At the HSE06 level, a (001) surface slab of Zr₃NbBi (thickness t ≈ 11 Å (ordered-cell indices), Sn substitution at the outermost Bi sites) shows a N(E) within ~0.2 eV of EF of 1.055 states/eV per atom.
At the MACE-MPA-0 (machine-learned potential) level, Si substituting for Ga in TiCoPtGa (R3m) (1 in 8) shows a substitution energy E_sub of 0.1 eV.
At the r2SCAN level, the neutral Au vacancy (site 1 of 2) in monoclinic Sr₂Au₆AgZn (C2/m, #12) (30-atom simulation cell) shows a mean outward displacement of first-shell atoms from the defect site of -0.027 Å and a maximum host-atom displacement of 0.144 Å.
According to PBEsol+DMFT, the (110) tetragonal Fe₅Co₄Ni surface (P4/m, #83) (thickness t = 8.8 Å) has a largest long-lived d-shell local moment in the paramagnetic state of 2.817 Bohr magnetons and a largest instantaneous d-shell magnetic moment of 2.927 Bohr magnetons.
At the r2SCAN level, the neutral Sc vacancy in tetragonal Sc₂MoO₆ (P4₂/mnm, #136) (36-atom simulation cell) shows a mean outward displacement of first-shell atoms from the defect site of 0.133 Å and a maximum host-atom displacement of 0.722 Å.
At the rMS-RPBEl level, As substituting for S (site 2 of 2) in trigonal TaW₃S₂Se₆ (P3m1, #156) (1 of 6 replaced) shows a N(E) within ~0.4 eV of EF of 0.306 states/eV per atom.
At the r2SCAN+SOC level, the (11-20) rhombohedral Ba₂AgCu surface (R3m, #160) (thickness t = 6.9 Å) (remark: doubtful: it includes the strain energy of another functional's geometry) shows a surface energy γ of 0.5 J m-2.
At the HSE06 level, a (110) surface slab of ScAuAgGa (approximately 9 Å thick, with Zn on the outermost Ag sites) shows a N(E) within ~0.2 eV of EF of 0.341 states/eV per atom.